Simulation summary

BiCd/a-Al2O3 gate stack by DFT (r2SCAN) (remark: a learned potential made the glass; this method failed a lab check: effective work function on HfO₂) => effective metal work function 4.09 eV
Ag3Ni/a-HfO2 gate stack by DFT (r2SCAN) (remark: a learned potential made the glass; this method failed a lab check: effective work function on HfO₂) => effective metal work function 4.14 eV
BiZr/a-Al2O3 gate stack by DFT (r2SCAN) (remark: a learned potential made the glass; this method failed a lab check: effective work function on HfO₂) => effective metal work function 4.04 eV
BiNi on amorphous SiO2 by DFT (r2SCAN) (remark: a learned potential made the glass) => effective metal work function 4.07 eV, work function of the separated electrode 4.08 eV, unrelaxed work of separation 0.033 J/m^2
MoRe on amorphous Al2O3 by DFT (r2SCAN) (remark: a learned potential made the glass; this method failed a lab check: effective work function on HfO₂) => effective metal work function 4.10 eV
Cr/a-Al2O3 gate stack by DFT (r2SCAN) (remark: a learned potential made the glass; this method failed a lab check: effective work function on HfO₂) => effective metal work function 4.19 eV
HfSc/a-Al2O3 gate stack by DFT (r2SCAN) (remark: a learned potential made the glass; this method failed a lab check: effective work function on HfO₂) => effective metal work function 3.46 eV
AuPt on amorphous Al2O3 by DFT (r2SCAN) (remark: a learned potential made the glass; this method failed a lab check: effective work function on HfO₂) => effective metal work function 5.16 eV